Task: estimate the GGA-PBEsol result for calcium-doped wurtzite ZnS (33.3% of cation sites) (zero stress, single Zn32Ca16S48 SQS, monodomain state) (remark: not checked against measurements).
Answer: clamped-film piezoelectric coefficient d33,f along c 20.45 pm/V

Task: estimate the r2SCAN+rVV10 result for cadmium-doped wurtzite ZnO (8.33% of cation sites) ((0001) layer biaxially strained by -3%, one quasi-random Zn44Cd4O48 structure, one polar domain) (remark: this method missed its lab check).
Answer: effective piezoelectric coefficient d33,f of a clamped film along the film normal 3.72 pm/V

Task: estimate the GGA-PBEsol result for HfO2:(La,Mo) in the polar Pca2₁ phase, on 12.5% and 6.25% of cation sites respectively (zero stress, single Hf26La4Mo2O64 SQS, single domain, axis 1 ∥ long axis, axis 3 ∥ P (fluorite reference)) (remark: not checked against measurements).
Answer: clamped-film piezoelectric coefficient d33,f along c -5.09 pm/V

Q: What does GGA-PBEsol give for calcium-doped wurtzite ZnO (25% of cation sites) ((0001) layer biaxially strained by -2%, one quasi-random Zn36Ca12O48 structure, one polar domain) (remark: the same calculation in r2SCAN+rVV10 missed its lab check)?
A: The effective piezoelectric coefficient d33,f of a clamped film along the film normal is 7.45 pm/V.

Task: estimate the r2SCAN+rVV10 result for HfO2:(Al,W) in the polar Pca2₁ phase, on 6.25% and 3.12% of cation sites respectively (zero stress, single Hf29Al2WO64 SQS, single domain, axis 1 ∥ long axis, axis 3 ∥ P (fluorite reference)) (remark: not checked against measurements).
Answer: clamped-film piezoelectric coefficient d33,f along c -4.33 pm/V

Q: What does DFT-LDA give for wurtzite ZnO with Be on 8.33% of the cation sites ((0001) film at +3% biaxial strain, one quasi-random Zn44Be4O48 cell, single domain) (remark: the same calculation in r2SCAN+rVV10 missed its lab check)?
A: The effective piezoelectric coefficient d33,f of a clamped film along the film normal is 9.30 pm/V.

Task: estimate the GGA-PBEsol result for polar orthorhombic (Pca21) HfO2 with La on 6.25% of the cation sites and compensating vacancies on 1.56% of the O sites ((111) film at +3% biaxial strain, one quasi-random Hf30La2O63 cell, single domain, axis 1 the long one and 3 along the polarization as counted from fluorite) (remark: not checked against measurements).
Answer: effective piezoelectric coefficient d33,f of a clamped film along the film normal 0.28 pm/V

Q: What does DFT-LDA give for polar orthorhombic Hf0.5Zr0.5O2 (space group 29) with cation-site Mg at 6.25% and compensating O vacancies on 3.12% of the O sublattice (Hf15Zr15Mg2O62 SQS (one configuration), (111) film, in-plane strain -2% biaxial, single domain, long axis labelled 1, polarization axis labelled 3 with its sense taken from the fluorite parent) (remark: not checked against measurements)?
A: The effective piezoelectric coefficient d33,f of a clamped film along the film normal is -2.94 pm/V.